DFT (LDA) gives Pb2CaI6 (P3m1) (remark: doubtful: it includes the strain energy of another functional's geometry) an enthalpy of formation of -1.30 eV atom⁻¹.
AM05 predicts that ordered In0.625Sc0.375N (P-42m) (remark: doubtful: it includes the strain energy of another functional's geometry) has an enthalpy of formation of -0.56 eV atom⁻¹.
r2SCAN+D3(BJ) gives Mg3Cu2O4Cl2 (I4/mmm) an enthalpy of formation of -1.66 eV atom⁻¹.
MACE-MPA-0 (machine-learned potential) predicts that Ag4In (Ccce) has an enthalpy of formation of 0.07 eV atom⁻¹.
DFT-PBEsol gives ordered Hf0.4Zr0.2Ti0.4O2 (R3m) an enthalpy of formation of -3.31 eV atom⁻¹.
DFT-PBE predicts that MgZnSe2 (P3m1) has an enthalpy of formation of -0.97 eV atom⁻¹.
PET-MAD-S 1.6 (machine-learned potential) gives SrCdAsBr (Pmm2) an enthalpy of formation of -1.13 eV atom⁻¹.
MACE-MPA-0 (machine-learned potential) gives Hf3Pt (P63/mmc) an enthalpy of formation of -0.43 eV atom⁻¹.
DFT (r2SCAN) predicts that Pb2ZrTiO6 (Fm-3m) (remark: doubtful: it includes the strain energy of another functional's geometry) has an enthalpy of formation of -2.66 eV atom⁻¹.
DFT-PBEsol gives KLaHfZrO6 (F-43m) an enthalpy of formation of -3.25 eV atom⁻¹.
SevenNet-0 (machine-learned potential) gives ordered Cs0.75Rb1.25O (Cm) (Cm order with 58% unlike pairs) (remark: doubtful: it relaxed to a cell whose proportions differ from the given one's by over 8%) an enthalpy of formation of -0.99 eV atom⁻¹.
PBE+rVV10L gives Ga2TeSe (P3m1) (remark: doubtful: it includes the strain energy of another functional's geometry) an enthalpy of formation of -0.41 eV atom⁻¹.
WC predicts that ordered Mg0.5Zn0.5O (R3m) (remark: doubtful: it includes the strain energy of another functional's geometry) has an enthalpy of formation of -2.04 eV atom⁻¹.
DFT-PBE predicts that CuAlW2O8 (P2) has an enthalpy of formation of -2.11 eV atom⁻¹.
DFT-PBE predicts that Ru2Cu3Al3 (P-6m2) has an enthalpy of formation of -0.13 eV atom⁻¹.
RPBE gives In3AlN4 (P3m1) an enthalpy of formation of -0.16 eV atom⁻¹.
DFT-PBEsol gives Ca4BiNbS8 (C2/m) (remark: doubtful: it includes the strain energy of another functional's geometry) an enthalpy of formation of -1.28 eV atom⁻¹.
PET-OMAD-S+D3(BJ) (machine-learned potential) gives SbScSe2Te (R3m) an enthalpy of formation of -0.80 eV atom⁻¹.
DFT-PBEsol gives L12 PtNi3 an enthalpy of formation of -0.07 eV atom⁻¹.
DFT (LDA) gives SrEuTi2O6 (I-42m) an enthalpy of formation of -3.57 eV atom⁻¹.
AM05 gives ordered Cs0.5Rb0.5Cl (P4/mmm) an enthalpy of formation of -1.87 eV atom⁻¹.
DFT-PBEsol predicts that Mn3Fe3Sn2 (P-6m2) has an enthalpy of formation of 0.05 eV atom⁻¹.
DFT-PBE predicts that BaCdFeH6 (F-43m) has an enthalpy of formation of -0.22 eV atom⁻¹.
DFT (LDA) gives MnCrGa2 (Fm-3m) an enthalpy of formation of 0.07 eV atom⁻¹.
DFT-PBEsol predicts that ordered Si0.5Sn0.5 (P3m1) has an enthalpy of formation of 0.17 eV atom⁻¹.
Measurements on InN (P63mc) find a formation enthalpy of -4.8 kcal/mol (298 K). PET-OMat-S (machine-learned potential) predicts that wurtzite indium nitride has an enthalpy of formation of 0.03 eV atom⁻¹.
TPSS gives ZrSiC2 (P63mc) an enthalpy of formation of -0.07 eV atom⁻¹.
PET-OMat-S (machine-learned potential) gives ordered In0.25Sc0.25Al0.5N (Pm) an enthalpy of formation of -1.08 eV atom⁻¹.
optB86b-vdW predicts that ordered Hf0.25Zr0.25Ti0.5Si (Pmmm) (remark: doubtful: it includes the strain energy of another functional's geometry) has an enthalpy of formation of -0.50 eV atom⁻¹.
LAK predicts that Zr4Mo2BN (P-3m1) (remark: doubtful: it includes the strain energy of another functional's geometry) has an enthalpy of formation of -0.28 eV atom⁻¹.
DFT-PBE predicts that Cs2TlNiF6 (Fm-3m) has an enthalpy of formation of -2.20 eV atom⁻¹.
DFT-PBE gives Hf2CN (Fd-3m) (remark: doubtful: it includes the strain energy of another functional's geometry) an enthalpy of formation of -1.42 eV atom⁻¹.